First-principles data

[HSEsol+SOC] Sc4Ag2CuAl [R-3m]: calculated band gap = 0.00 eV
[DFT (PBEsol)] MnGa2 [P4/mmm]: density of states within about 0.2 eV of the Fermi level = 0.466 states/eV per atom, mean Fermi velocity = 3.900 10⁵ m/s, spin polarisation near the Fermi level = -5.51 %, shear modulus (Hill average) = 72.66 GPa, Young's modulus (Hill average) = 179.6 GPa, elastic constant C11 = 244.6 GPa
[DFT (PBEsol)] Sc3InN4 [C2/c], (001) biaxial strain, ε = +3%: volume = 12.1 Å³/atom
[GLLB-SC] LiZnCdGaSe4 [I-4], +2.25% biaxial strain in the (110) plane: mean electron effective mass = 0.17 m_e
[DFT-LDA] VS2H [R3m]: formation energy = -0.86 eV/atom
[BEEF-vdW] Hf4Mn [Ibam], (001) biaxial strain, ε = -1%: density of states within about 0.2 eV of the Fermi level = 1.104 states/eV per atom, spin polarisation near the Fermi level = -10.03 %, largest spin moment on one atom = 0.624 μB
[DFT (PBEsol)] CoGe2 [P42/mnm], +3% biaxial strain in the (001) plane: density of states within about 0.2 eV of the Fermi level = 0.637 states/eV per atom, energy relative to the unstrained cell = 18.17 meV/atom, mean in-plane stress, positive in tension = 5.447 GPa
[PET-OMat-S (machine-learned potential)] PbGe2SeTe2 [Cm]: lowest optical phonon at the zone centre (negative if imaginary) = 30.67 cm⁻¹